1. monoclinic Cd2 In1 Sb5 (space group C2/m), (110) surface: RPBE (remark: perhaps lowered by a distortion) surface energy γ 0.1 J/m²